Relaxed structures from a DFT study of (CH3)3CNH2 adsorbed on Mo(110) precovered with 2.3 (Cp) per nm²

They can include metastable forms and reference structures, such as a clean host or a free molecule. Learned potentials proposed many of the starting structures, and made any amorphous part.

A slab (C24H31Mo100N), relaxed in rev-vdW-DF2 with the first 50 atoms held:
156
Lattice="13.6343 0 0 -4.5448 12.8545 0 0 0 25" pbc="T T F"
Mo 0 0 6
Mo 2.727 0 6
Mo 5.454 0 6
Mo 8.181 0 6
Mo 10.907 0 6
Mo -0.909 2.571 6
Mo 1.818 2.571 6
Mo 4.545 2.571 6
Mo 7.272 2.571 6
Mo 9.998 2.571 6
Mo -1.818 5.142 6
Mo 0.909 5.142 6
Mo 3.636 5.142 6
Mo 6.363 5.142 6
Mo 9.089 5.142 6
Mo -2.727 7.713 6
Mo 0 7.713 6
Mo 2.727 7.713 6
Mo 5.454 7.713 6
Mo 8.181 7.713 6
Mo -3.636 10.284 6
Mo -0.909 10.284 6
Mo 1.818 10.284 6
Mo 4.545 10.284 6
Mo 7.272 10.284 6
Mo 0.909 1.286 8.226
Mo 3.636 1.286 8.226
Mo 6.363 1.286 8.226
Mo 9.089 1.286 8.226
Mo 11.816 1.286 8.226
Mo 0 3.856 8.226
Mo 2.727 3.856 8.226
Mo 5.454 3.856 8.226
Mo 8.181 3.856 8.226
Mo 10.907 3.856 8.226
Mo -0.909 6.427 8.226
Mo 1.818 6.427 8.226
Mo 4.545 6.427 8.226
Mo 7.272 6.427 8.226
Mo 9.999 6.427 8.226
Mo -1.818 8.998 8.226
Mo 0.909 8.998 8.226
Mo 3.636 8.998 8.226
Mo 6.363 8.998 8.226
Mo 9.089 8.998 8.226
Mo -2.727 11.569 8.226
Mo 0 11.569 8.226
Mo 2.727 11.569 8.226
Mo 5.454 11.569 8.226
Mo 8.181 11.569 8.226
Mo 4.557 2.567 10.425
Mo 7.26 2.593 10.44
Mo 9.995 2.565 10.439
Mo 12.726 2.551 10.44
Mo 0.916 5.146 10.419
Mo 6.38 5.15 10.438
Mo 2.7 7.71 10.431
Mo 10.898 7.704 10.434
Mo 1.817 10.282 10.447
Mo 4.532 10.263 10.434
Mo 6.354 12.844 10.403
Mo 2.725 0.007 10.469
Mo 5.458 0.007 10.45
Mo 8.181 0.004 10.474
Mo 1.823 2.568 10.484
Mo -1.799 5.123 10.476
Mo 3.662 5.139 10.469
Mo 9.09 5.148 10.477
Mo -0.02 7.716 10.468
Mo 5.46 7.695 10.473
Mo 8.165 7.73 10.468
Mo -3.616 10.265 10.455
Mo -0.903 10.301 10.451
Mo 7.262 10.299 10.461
Mo -4.526 12.83 10.463
Mo 9.074 1.352 12.543
Mo -0.906 6.402 12.543
Mo 9.994 6.42 12.55
Mo 8.24 11.54 12.537
Mo 11.839 1.303 12.563
Mo 8.219 3.84 12.553
Mo 2.708 3.907 12.557
Mo 1.826 6.437 12.552
Mo 4.553 6.425 12.553
Mo 3.648 9.019 12.624
Mo 9.066 9.006 12.563
Mo -0.018 11.509 12.599
Mo 2.769 11.545 12.649
Mo 0.873 1.251 12.694
Mo 3.666 1.332 12.696
Mo 6.376 1.303 12.665
Mo 10.92 3.797 12.706
Mo 0.037 3.875 12.717
Mo 5.476 3.862 12.697
Mo 7.279 6.447 12.74
Mo -1.852 8.937 12.692
Mo 0.878 9.01 12.663
Mo 6.326 9.023 12.682
Mo -2.686 11.555 12.717
Mo 5.482 11.628 12.662
C 12.854 1.483 14.624
C 11.636 2.372 14.63
C 3.777 3.104 14.577
C 4.848 9.327 14.631
C 3.581 10.151 14.637
C 0.098 10.378 14.632
C -1.157 11.215 14.64
C 0.393 2.383 14.748
C -0.354 8.966 14.726
C 5.971 10.304 14.697
C 4.009 11.572 14.71
C 5.201 1.275 14.781
C 3.785 1.651 14.831
C 6.017 2.497 14.787
C 5.124 3.663 14.83
C 12.135 3.761 14.761
C -2.291 10.27 14.755
C -0.064 3.742 14.946
H 2.9 3.715 14.875
C -1.785 8.929 14.931
C 5.444 11.64 14.886
H 6.872 5.346 15.106
H 9.904 6.187 15.12
N 7.154 6.335 15.075
H 0.28 8.163 15.117
H 6.953 10.052 15.098
H 3.372 12.361 15.123
H 5.552 0.342 15.228
H 12.827 0.561 15.216
H 1.33 2.048 15.196
H 10.765 2.058 15.216
H 7.015 2.517 15.229
H 11.538 4.564 15.198
H 6.285 6.862 15.235
H -3.26 10.564 15.17
H 4.855 8.457 15.3
H 8.745 8.457 15.336
H 2.768 9.811 15.287
H 0.921 10.708 15.275
H -1.157 12.106 15.271
H -2.322 8.116 15.413
H 5.973 12.449 15.388
H 3.078 1.155 15.499
H 0.499 4.519 15.461
H 5.249 4.467 15.561
H 9.175 4.744 15.859
C 9.37 5.817 16.018
C 8.081 6.598 16.232
C 8.369 8.094 16.31
H 7.46 8.658 16.57
H 10.034 5.933 16.89
H 9.127 8.298 17.081
H 7.188 5.042 17.481
C 7.389 6.125 17.519
H 6.431 6.65 17.665
H 8.021 6.323 18.397

A slab (C24H31Mo100N), relaxed in rev-vdW-DF2 with the first 50 atoms held:
156
Lattice="13.6343 0 0 -4.5448 12.8545 0 0 0 25" pbc="T T F"
Mo 0 0 6
Mo 2.727 0 6
Mo 5.454 0 6
Mo 8.181 0 6
Mo 10.907 0 6
Mo -0.909 2.571 6
Mo 1.818 2.571 6
Mo 4.545 2.571 6
Mo 7.272 2.571 6
Mo 9.998 2.571 6
Mo -1.818 5.142 6
Mo 0.909 5.142 6
Mo 3.636 5.142 6
Mo 6.363 5.142 6
Mo 9.089 5.142 6
Mo -2.727 7.713 6
Mo 0 7.713 6
Mo 2.727 7.713 6
Mo 5.454 7.713 6
Mo 8.181 7.713 6
Mo -3.636 10.284 6
Mo -0.909 10.284 6
Mo 1.818 10.284 6
Mo 4.545 10.284 6
Mo 7.272 10.284 6
Mo 0.909 1.286 8.226
Mo 3.636 1.286 8.226
Mo 6.363 1.286 8.226
Mo 9.089 1.286 8.226
Mo 11.816 1.286 8.226
Mo 0 3.856 8.226
Mo 2.727 3.856 8.226
Mo 5.454 3.856 8.226
Mo 8.181 3.856 8.226
Mo 10.907 3.856 8.226
Mo -0.909 6.427 8.226
Mo 1.818 6.427 8.226
Mo 4.545 6.427 8.226
Mo 7.272 6.427 8.226
Mo 9.999 6.427 8.226
Mo -1.818 8.998 8.226
Mo 0.909 8.998 8.226
Mo 3.636 8.998 8.226
Mo 6.363 8.998 8.226
Mo 9.089 8.998 8.226
Mo -2.727 11.569 8.226
Mo 0 11.569 8.226
Mo 2.727 11.569 8.226
Mo 5.454 11.569 8.226
Mo 8.181 11.569 8.226
Mo 5.442 0.017 10.442
Mo -0.904 2.576 10.437
Mo 4.562 2.571 10.44
Mo 0.88 5.137 10.44
Mo 9.078 5.12 10.421
Mo 0.002 7.728 10.432
Mo 2.716 7.691 10.432
Mo 8.202 7.71 10.442
Mo 4.538 10.273 10.407
Mo -1.806 12.843 10.423
Mo 6.358 12.842 10.44
Mo 3.633 12.852 10.44
Mo 1.843 2.563 10.473
Mo 7.269 2.571 10.479
Mo 10.023 2.556 10.484
Mo 3.647 5.119 10.466
Mo 11.806 5.142 10.475
Mo 6.351 5.16 10.462
Mo -2.7 7.718 10.456
Mo 5.449 7.725 10.465
Mo -0.907 10.285 10.46
Mo 1.828 10.289 10.473
Mo 7.275 10.27 10.451
Mo 9.993 10.283 10.47
Mo -4.542 12.851 10.491
Mo 2.737 3.841 12.549
Mo 8.152 3.857 12.539
Mo 6.438 8.972 12.548
Mo 2.716 11.638 12.542
Mo 0.896 1.31 12.571
Mo 6.397 1.264 12.563
Mo 0.039 3.857 12.574
Mo 10.93 3.907 12.6
Mo 1.855 6.449 12.615
Mo 7.262 6.444 12.595
Mo 9.912 6.375 12.616
Mo -1.847 8.894 12.619
Mo 0.986 8.974 12.648
Mo 9.085 9.02 12.629
Mo 5.474 11.591 12.563
Mo 3.658 1.267 12.7
Mo 9.114 1.25 12.702
Mo 11.848 1.314 12.726
Mo 5.459 3.851 12.744
Mo -0.864 6.428 12.706
Mo 4.529 6.448 12.676
Mo 3.686 9.049 12.672
Mo 8.143 11.538 12.694
Mo -2.704 11.581 12.712
Mo 0.005 11.551 12.657
C 10.504 7.973 14.543
C 1.92 0.417 14.598
C 2.992 6.737 14.637
C 1.765 7.616 14.636
C -1.634 7.738 14.636
C 6.47 11.774 14.631
C 5.258 12.666 14.634
C 10.87 5.644 14.701
C 4.157 7.663 14.711
C 2.251 9.015 14.716
C 7.648 12.671 14.747
C 3.272 0.993 14.822
C 10.302 1.2 14.767
C -1.434 6.276 14.808
C 9.842 6.672 14.772
C -1.178 11.46 14.779
C -0.37 12.685 14.762
H 1.046 1.019 14.915
C 11.74 1.18 14.949
C 3.688 9.023 14.894
C -2.594 11.817 14.856
H 10.06 8.853 15.04
H 4.476 3.168 15.139
N 5.245 3.849 15.077
H 10.697 4.633 15.104
H 5.128 7.368 15.124
H 1.645 9.827 15.13
H 9.698 2.002 15.204
H 7.942 4.316 15.164
H 4.809 4.772 15.202
H -1.014 8.405 15.245
H -0.807 10.533 15.218
H 6.443 10.853 15.224
H 8.579 12.331 15.205
H 4.379 12.353 15.207
H 0.627 12.709 15.203
H 7.053 1.887 15.272
H 2.956 5.859 15.294
H 8.911 6.589 15.33
H 0.931 7.313 15.276
H 4.247 9.808 15.401
H 12.301 1.947 15.481
H -0.684 5.885 15.503
H -3.295 11.28 15.499
H 3.396 1.754 15.603
H 7.057 5.606 16.015
C 7.378 4.553 16.086
C 6.178 3.628 16.239
C 6.617 2.167 16.25
H 5.767 1.5 16.462
H 8.055 4.453 16.949
H 7.378 2.005 17.028
C 5.419 3.962 17.532
H 5.101 5.018 17.54
H 4.524 3.329 17.636
H 6.058 3.795 18.412

A slab (C24H31Mo100N), relaxed in rev-vdW-DF2 with the first 50 atoms held:
156
Lattice="13.6343 0 0 -4.5448 12.8545 0 0 0 25" pbc="T T F"
Mo 0 0 6
Mo 2.727 0 6
Mo 5.454 0 6
Mo 8.181 0 6
Mo 10.907 0 6
Mo -0.909 2.571 6
Mo 1.818 2.571 6
Mo 4.545 2.571 6
Mo 7.272 2.571 6
Mo 9.998 2.571 6
Mo -1.818 5.142 6
Mo 0.909 5.142 6
Mo 3.636 5.142 6
Mo 6.363 5.142 6
Mo 9.089 5.142 6
Mo -2.727 7.713 6
Mo 0 7.713 6
Mo 2.727 7.713 6
Mo 5.454 7.713 6
Mo 8.181 7.713 6
Mo -3.636 10.284 6
Mo -0.909 10.284 6
Mo 1.818 10.284 6
Mo 4.545 10.284 6
Mo 7.272 10.284 6
Mo 0.909 1.286 8.226
Mo 3.636 1.286 8.226
Mo 6.363 1.286 8.226
Mo 9.089 1.286 8.226
Mo 11.816 1.286 8.226
Mo 0 3.856 8.226
Mo 2.727 3.856 8.226
Mo 5.454 3.856 8.226
Mo 8.181 3.856 8.226
Mo 10.907 3.856 8.226
Mo -0.909 6.427 8.226
Mo 1.818 6.427 8.226
Mo 4.545 6.427 8.226
Mo 7.272 6.427 8.226
Mo 9.999 6.427 8.226
Mo -1.818 8.998 8.226
Mo 0.909 8.998 8.226
Mo 3.636 8.998 8.226
Mo 6.363 8.998 8.226
Mo 9.089 8.998 8.226
Mo -2.727 11.569 8.226
Mo 0 11.569 8.226
Mo 2.727 11.569 8.226
Mo 5.454 11.569 8.226
Mo 8.181 11.569 8.226
Mo 2.737 0.007 10.432
Mo 5.457 0.009 10.428
Mo 10.903 0 10.434
Mo 1.827 2.582 10.449
Mo 4.563 2.586 10.417
Mo 0.872 5.14 10.438
Mo 9.077 5.117 10.42
Mo -0.003 7.726 10.431
Mo 2.71 7.695 10.432
Mo 8.197 7.71 10.446
Mo -3.631 10.272 10.449
Mo 4.534 10.283 10.423
Mo 3.64 12.852 10.445
Mo -0.889 2.558 10.466
Mo 7.266 2.574 10.475
Mo 10.029 2.556 10.479
Mo 3.646 5.13 10.466
Mo 11.805 5.134 10.481
Mo 6.346 5.163 10.46
Mo -2.701 7.712 10.453
Mo 5.445 7.732 10.468
Mo -0.906 10.292 10.472
Mo 1.821 10.292 10.481
Mo 7.263 10.278 10.46
Mo -4.545 12.851 10.496
Mo 2.716 3.853 12.527
Mo 8.147 3.858 12.533
Mo 3.636 1.252 12.571
Mo 6.381 1.268 12.56
Mo 0.039 3.838 12.591
Mo 10.929 3.89 12.601
Mo 1.84 6.446 12.61
Mo 7.245 6.436 12.595
Mo 9.909 6.368 12.626
Mo -1.849 8.887 12.613
Mo 0.969 8.978 12.649
Mo 6.427 8.98 12.561
Mo 9.072 8.998 12.611
Mo 8.201 11.536 12.598
Mo 2.691 11.649 12.554
Mo 5.445 11.577 12.608
Mo 0.972 1.307 12.698
Mo 9.098 1.277 12.683
Mo 11.816 1.26 12.747
Mo 5.438 3.836 12.735
Mo -0.874 6.418 12.71
Mo 4.525 6.448 12.682
Mo 3.664 9.04 12.681
Mo -2.745 11.544 12.71
Mo -0.016 11.596 12.689
C 10.462 7.928 14.526
C 3.839 0.146 14.624
C 2.648 1.069 14.643
C 2.96 6.726 14.639
C 1.729 7.598 14.634
C -1.669 7.735 14.63
C 1.452 0.202 14.744
C 10.881 5.617 14.712
C 4.121 7.658 14.714
C 2.208 8.999 14.716
C -1.24 11.62 14.737
C 6.027 11.759 14.743
C 7.319 12.473 14.684
C 4.99 12.798 14.732
C 10.213 1.252 14.802
C -1.437 6.278 14.814
C 9.832 6.62 14.783
C 11.651 1.04 14.929
C 3.643 9.015 14.899
C -2.68 11.674 14.922
H 9.984 8.807 14.992
H 8.227 11.961 15.035
H 4.468 3.006 15.15
N 5.168 3.756 15.074
H 10.733 4.6 15.109
H 5.092 7.365 15.129
H 1.599 9.81 15.129
H 4.726 0.417 15.2
H 0.535 0.569 15.211
H 9.733 2.133 15.233
H 7.811 4.459 15.178
H 4.639 4.631 15.184
H -1.069 8.424 15.238
H -0.663 10.809 15.194
H 4.013 12.638 15.194
H 2.681 1.97 15.267
H 7.132 1.978 15.293
H 2.924 5.85 15.298
H 8.899 6.52 15.334
H 0.893 7.292 15.268
H 5.929 10.849 15.341
H 4.188 9.801 15.417
H 12.306 1.693 15.507
H -0.68 5.904 15.511
H -3.246 10.934 15.489
H 6.812 5.685 15.996
C 7.221 4.665 16.091
C 6.107 3.638 16.248
C 6.685 2.225 16.273
H 5.908 1.48 16.506
H 7.467 2.148 17.044
H 7.893 4.637 16.962
C 5.309 3.913 17.53
H 4.899 4.936 17.526
H 4.473 3.203 17.63
H 5.951 3.808 18.417
